Computed values

According to HSE12s, Rb2HOCl(010) (space group P21/m, no. 11) (film 6.6 angstroms in thickness) has an electron affinity of 1.09 eV. According to r2SCAN meta-GGA, a neutral Ni vacancy in Y2NiGe3 (space group P6/mmm) (24-atom cell) has an average displacement of first-nearest-neighbor atoms away from the defect site of -0.211 Å and a maximum atomic displacement in the host lattice of 0.211 Å. According to DFT-LDA, a substitutional Cu impurity at the vanadium site in palmierite-type strontium orthovanadate (sublattice concentration 1/4) (remark: doubtful: the moment doesn't fit the electron count, so bands are partly filled on this k-mesh) has a total spin magnetic moment of the cell of 1.792 Bohr magnetons and a largest local spin magnetic moment μ_spin of 0.585 Bohr magnetons. At the CHGNet 0.3.0 (machine-learned potential) level, Ba2FeNbO6 (barium iron niobate) (space group Fm-3m, no. 225) (remark: not the ground state) shows a Hill-averaged shear modulus G_H of 54.17 GPa, a Young's modulus (Voigt–Reuss–Hill average) of 142.7 GPa, an elastic constant C11 of 181.7 GPa, an elastic constant C12 of 103.8 GPa, an elastic constant C44 of 67.61 GPa and a polycrystalline Poisson's ratio ν (Hill average) of 0.317. At the r2SCAN meta-GGA level, InGaAlSb3 (space group P3m1, no. 156) shows a length of lattice vector a of 4.446 Å and a c lattice constant of 21.81 Å. At the HSEsol level, ordered InGa0.5Al0.5Se3 (space group C2/c, no. 15) shows a calculated E_g^dir of 1.369 eV and a hole conductivity effective mass (directional harmonic mean) of 1.797 m₀. At the PBEsol+DMFT level, VPt9Pd2 (space group P4/mmm, no. 123) shows a largest paramagnetic-state d-shell local moment at long times of 0.526 Bohr magnetons and a largest equal-time local magnetic moment of any d shell of 1.907 Bohr magnetons. According to DFT (PBEsol), ordered LaTe0.75S0.25(11-20) (space group R-3m, no. 166) (film 8.7 angstroms in thickness) has a density of electronic states g(E) within roughly 0.2 eV on either side of the Fermi level of 0.744 states/eV per atom. According to AM05, a neutral P monovacancy (site 1 of 3) in ordered InP0.375As0.625 (space group R3m, no. 160) (pure-element reservoirs, 48-atom supercell) (remark: doubtful: it includes the strain energy of another functional's geometry) has a defect formation energy of 2.34 eV. At the HSE12s level, Pt5Ag6 (space group Cm, no. 8) shows a density of electronic states g(E) within roughly 0.4 eV on either side of the Fermi level of 0.346 states/eV per atom. At the r2SCAN meta-GGA level, a neutral Mg-on-Nb antisite defect in MgNbPd6 (space group P4/mmm, no. 123) (cell size N_atoms = 32) shows an average displacement of first-nearest-neighbor atoms away from the defect site of 0.028 Å and a maximum atomic displacement in the host lattice of 0.029 Å. According to DFT (PBEsol), ordered GaAlTe2.5Se0.5 (space group P1, no. 1) has an average volume per atom of 29.7 Å³ per atom.